Calculated properties

PdTaSi (P-62m, No. 189); MACE-MPA-0 (machine-learned potential); minimum optical phonon frequency ω_min at the Γ point (imaginary modes negative): 85.29 1/cm